First-principles data

Task: estimate the r2SCAN meta-GGA result for CaCo3V4O12 [#204].
Answer: formation enthalpy -2.26 eV/atom